{"compound": "Ta3B4", "space_group": "Immm", "method": "DFT (r2SCAN)", "E_form [eV atom⁻¹]": -0.81}
{"compound": "Ce2STeH2", "space_group": "P-3m1", "method": "DFT (LDA)", "E_form [eV atom⁻¹]": -1.35}
{"compound": "CsTaH6", "space_group": "R-3", "method": "MS-PBEl", "E_form [eV atom⁻¹]": 0.45}
{"compound": "Cu8Ti3", "space_group": "C2/m", "method": "TM", "remark": "doubtful: it includes the strain energy of another functional's geometry", "E_form [eV atom⁻¹]": -0.04}
{"compound": "BeZnPb2As4", "space_group": "P1", "method": "DFT (r2SCAN)", "E_form [eV atom⁻¹]": -0.10}
{"compound": "C54H58Ge2", "space_group": "P-1", "method": "PET-OMAD-S+D3(BJ) (machine-learned potential)", "E_form [eV atom⁻¹]": -0.03}
{"compound": "TlHgNO3Cl2", "space_group": "P6_3/mmc", "method": "SevenNet-l3i5 (machine-learned potential)", "E_form [eV atom⁻¹]": -0.60}
{"compound": "argyrodite Li6PO5Cl", "method": "DFT (r2SCAN)", "E_form [eV atom⁻¹]": -2.42}